hydroxylated monoclinic HfO2(-111), with 2.3 terminal OH and 2.3 bridging OH per nm², inhibitor layer of aniline (bound by aniline + OH* → C6H6N* + H2O), 1.31 nm² cell / ωB97M-V//r2SCAN+rVV10 (remark: r2SCAN+rVV10 missed its lab check on layers' densities and losses; the full layer is unfavourable at 200 °C and 100 Pa) / saturation density of molecules, until sites are exhausted or further molecules bind over 0.5 eV more weakly than the first: 4.6 molecules per nm²
bare cobalt(0001), reaction [C4H9O3P]H* + Hf(NMe2)4 → [C4H9O3P]Hf(NMe2)3* + HNMe2 (Hf(NMe2)4 = tetrakis(dimethylamido)hafnium) at a full inhibitor layer of butylphosphonic acid (bound by BuPO3H2 → PC4H10O3* + ½ H2; 5.4 per nm²), less one molecule per cell,, surface cell area 1.47 nm² / r2SCAN+rVV10 (remark: not checked against measurements; an unconfirmed saddle) / E_TS − E(separated reactants): 0.97 eV / activation barrier from the adsorbed state: 1.58 eV
amorphous Al2O3 film surface with an areal OH density of 7.2/nm², reaction [C6H6N]* + ZnEt2 → Et* + [C6H6N]ZnEt (ZnEt2 = diethylzinc) at a full inhibitor layer of aniline (bound by aniline + OH* → C6H6N* + H2O; 4.5 per nm²), in-plane cell area 1.11 nm², pressure of the gas 10 Pa / transition-state theory on HSE06-D3(BJ)//r2SCAN+rVV10 (remark: not checked against measurements; a higher saddle may lie on the way; one patch of a glass that a learned potential made; the slab has a lower form; with estimated vibrations) / log10(net TOF / s⁻¹) at 150 °C, without competing reactions: -26.8 / log10(net TOF / s⁻¹) at 250 °C, without competing reactions: -22.0 / log10(net TOF / s⁻¹) at 350 °C, without competing reactions: -18.6
bare copper(111), reaction Al(iBu)3 → Al(iBu)2* + iBu* (Al(iBu)3 = triisobutylaluminium), surface cell area 1.48 nm² / RPBE//r2SCAN+rVV10 (remark: not checked against measurements) / reaction energy to the adsorbed products, relative to the separated reactants: 0.96 eV
bare tungsten(110), (tert-butylimido)tris(dimethylamido)tantalum adsorbed on a full inhibitor layer of butanethiol (bound by BuSH → C4H9S* + ½ H2; 6.1 per nm²), less one molecule per cell,, surface cell area 1.48 nm² / transition-state theory on optB88-vdW//r2SCAN+rVV10 (remark: not checked against measurements; the reference layer relaxed to a lower form; with estimated vibrations) / log10(k_des/s⁻¹) for molecular desorption at 150 °C: 9.5 / log10(k_des/s⁻¹) for molecular desorption at 250 °C: 11.5 / log10(k_des/s⁻¹) for molecular desorption at 350 °C: 12.8
clean TiN(100) surface, reaction C6H18NSi2* → CH3* + C5H15NSi2* at a full inhibitor layer of hexamethyldisilazane (bound by SiMe3(NHSiMe3) → Si2C6H18N* + ½ H2; 1.7 per nm²), surface cell area 1.78 nm² / transition-state theory on r2SCAN+rVV10 (remark: this method missed its lab check on layers' densities and losses; an unconfirmed saddle; the saddle may be that of another motion; with estimated vibrations) / E_a(forward, 250 °C) in the Arrhenius rate law: 1.60 eV / log10 of the forward Arrhenius prefactor in s⁻¹ at 250 °C: 13.5 / log10 of the forward rate coefficient in s⁻¹ at 250 °C: -1.9 / log10 of the gross forward rate per site in s⁻¹ at 250 °C, not corrected for the reverse reaction: -1.9
a-Si2N2O with NH2, OH and NH surface densities of 1.7, 3.4 and 3.4 nm⁻², reaction N-H* + Hf(NMe2)4 → N-Hf(NMe2)3* + HNMe2 (Hf(NMe2)4 = tetrakis(dimethylamido)hafnium) at a full inhibitor layer of (dimethylamino)trimethylsilane (bound by SiMe3(NMe2) + H* → SiC3H9* + C2H7N; 2.5 per nm²), in-plane cell area 1.18 nm², pressure of the gas 10 Pa / transition-state theory on r2SCAN+rVV10 (remark: not checked against measurements; its edge-sharing tetrahedra may be unusually reactive; one patch of a glass that a learned potential made; the slab has a lower form; with estimated vibrations) / activation energy for reaction out of the adsorbed state from the Arrhenius equation at 250 °C: 2.12 eV / log10(A / s⁻¹) for the reaction from the adsorbed state at 250 °C: 6.0 / log10 of the first-order rate constant for reaction of the adsorbed species, in s⁻¹, at 250 °C: -14.4 / log k_b (base 10, backward reaction, s⁻¹) at 250 °C: 8.8 / log10 of the probability of reaction per gas-surface collision at 250 °C: -28.0
bare ruthenium(0001), (cyclopentadienyl)tris(dimethylamido)hafnium adsorbed on a full inhibitor layer of (dimethylamino)trimethylsilane (bound by SiMe3(NMe2) → SiC5H14N* + ½ H2; 1.9 per nm²), surface cell area 1.57 nm² / transition-state theory on rev-vdW-DF2//r2SCAN+rVV10 (remark: not checked against measurements; with estimated vibrations) / log10(k_des/s⁻¹) for molecular desorption at 150 °C: 12.7
amorphous SiO2 dried to 1.4 free OH per nm², with strained Si atoms exposed, tricarbonyl(trimethylenemethane)ruthenium adsorbed on a full inhibitor layer of (dimethylamino)trimethylsilane (bound by SiMe3(NMe2) → SiC3H9* + C2H6N*; 0.7 per nm²), in-plane cell area 1.45 nm², pressure of the gas 10 Pa / transition-state theory on rev-vdW-DF2//r2SCAN+rVV10 (remark: not checked against measurements; one patch of a glass that a learned potential made; the slab has a lower form; with estimated vibrations) / log10 of the fractional coverage of physisorbed or chemisorbed intact molecules in equilibrium with the gas at 250 °C, not counting reactions: -8.8
bare W-terminated (0001) surface of WC, reaction Hf(NEtMe)4 → C12H31HfN4* + H* (by C-H scission; Hf(NEtMe)4 = tetrakis(ethylmethylamido)hafnium), surface cell area 0.88 nm² / RPBE//r2SCAN+rVV10 (remark: r2SCAN+rVV10 missed its lab check on barriers; a lower, reacted state exists; crowded by its periodic images) / activation barrier from the adsorbed state: 0.58 eV
OH-terminated disordered RuO2 layer on Ru(0001) at 3.8 OH/nm², modelling native ruthenium oxide, reaction O-H* + MoO2Br2 → O-MoO2Br* + HBr, surface cell area 1.57 nm² / rev-vdW-DF2//r2SCAN+rVV10 (remark: not checked against measurements; its electronic state is in doubt; one patch of a glass that a learned potential made; the product isn't quite the equation's) / reaction energy to the adsorbed products, relative to the separated reactants: -0.86 eV / E(separated products) − E(separated reactants): -0.29 eV
AlN(0001), with NH2 on three in four of the top Al atoms and NH3 on the rest, carrying the product of N-H* + Ru(acac)3 → N-Ru(acac)2* + Hacac, reaction Ru(acac)2* + H2 → RuH(acac)* + Hacac, surface cell area 1.00 nm² / rev-vdW-DF2//r2SCAN+rVV10 (remark: not checked against measurements; a lower path may exist; the polar slab has an unscreened field; the precursor's own reaction is doubtful) / activation barrier from the adsorbed state: 1.02 eV / E_TS − E(separated reactants): 0.92 eV
bare molybdenum(110), reaction Mo(CO)6 → Mo(CO)5* + CO* at a full inhibitor layer of 3-hexyne (bound by hexyne → C6H9* + ½ H2; 3.3 per nm²), less one molecule per cell,, surface cell area 1.54 nm² / optB88-vdW//r2SCAN+rVV10 (remark: not checked against measurements; other bonds change too; the inhibitors move aside, over an unknown barrier) / reaction energy to the adsorbed products, relative to the separated reactants: -2.86 eV
Si(100)-(2×1), with one H on each dimer atom, carrying the product of Ru(chd)(CO)3 → Ru(chd)(CO)2* + CO, H2 adsorbed, surface cell area 1.18 nm² / transition-state theory on HSE06-D3(BJ)//r2SCAN+rVV10 (remark: not checked against measurements) / log10(k_des/s⁻¹) for molecular desorption at 150 °C: 12.5 / log10(k_des/s⁻¹) for molecular desorption at 250 °C: 12.5 / log10(k_des/s⁻¹) for molecular desorption at 350 °C: 12.5 / log10(k_des/s⁻¹) for molecular desorption at 450 °C: 12.4
native W oxide modelled as amorphous WO3 at an OH density of 4.1 nm⁻², after the reaction O-H* + MoCl5 → O-MoCl4* + HCl, H2 adsorbed, surface cell area 1.46 nm² / transition-state theory on HSE06-D3(BJ)//r2SCAN+rVV10 (remark: not checked against measurements; one patch of a glass that a learned potential made; the precursor's own reaction is doubtful) / log10(k_des/s⁻¹) for molecular desorption at 150 °C: 11.8 / log10(k_des/s⁻¹) for molecular desorption at 250 °C: 11.8 / log10(k_des/s⁻¹) for molecular desorption at 350 °C: 11.7 / log10(k_des/s⁻¹) for molecular desorption at 450 °C: 11.6
amorphous TiO2 film surface with an areal OH density of 4.1/nm², reaction O-H* + TiCl4 → O-TiCl3* + HCl at a full inhibitor layer of acetylacetone (enol) (bound by Hacac + OH* → C5H7O2* + H2O; 2.0 per nm²), less one molecule per cell,, in-plane cell area 1.46 nm², pressure of the gas 10 Pa / transition-state theory on ωB97M-V//r2SCAN+rVV10 (remark: not checked against measurements; one patch of a glass that a learned potential made; with estimated vibrations) / log10(net TOF / s⁻¹) at 150 °C, without competing reactions: 3.8 / log10(net TOF / s⁻¹) at 250 °C, without competing reactions: 3.2 / log10(net TOF / s⁻¹) at 350 °C, without competing reactions: 2.7
β-Si3N4(0001) with 6.0 OH and 6.0 NH per nm², carrying the product of O-H* + Mo(C6H6)2 → O-Mo(C6H6)(C6H6·H)*, reaction Mo(C6H6)(C6H6·H)* + H2 → MoH(C6H6)(C6H6·H)* + H* (with that H on an atom that held the fragment), in-plane cell area 1.50 nm², pressure of the gas 10 Pa / transition-state theory on HSE06-D3(BJ)//r2SCAN+rVV10 (remark: not checked against measurements; a by-product's leaving isn't counted; a higher saddle may lie on the way; a lower path may exist; a product has no bond to the surface, and might desorb; other bonds change too; the product can fall back, so it assumes a further step that takes 1 s; the slab has a lower form; with estimated vibrations) / log10(net TOF / s⁻¹) at 150 °C, without competing reactions: -8.2 / log10(net TOF / s⁻¹) at 250 °C, without competing reactions: -6.1 / log10(net TOF / s⁻¹) at 350 °C, without competing reactions: -6.1 / log10(net TOF / s⁻¹) at 450 °C, without competing reactions: -6.8
hydroxylated monoclinic ZrO2(-111), with 4.5 bridging OH per nm², reaction Ru(tmm)(CO)3 → Ru(tmm)(CO)2* + CO (Ru(tmm)(CO)3 = tricarbonyl(trimethylenemethane)ruthenium) at a full inhibitor layer of ethanol (bound by EtOH + OH* → C2H5O* + H2O; 4.5 per nm²), 1.33 nm² cell, gas at 10 Pa / transition-state theory on rev-vdW-DF2//r2SCAN+rVV10 (remark: not checked against measurements; a higher saddle may lie on the way; from a constrained structure, not a true saddle; the constraint may raise the top; with estimated vibrations) / log10 of the first-order rate constant for reaction of the adsorbed species, in s⁻¹, at 250 °C: -20.8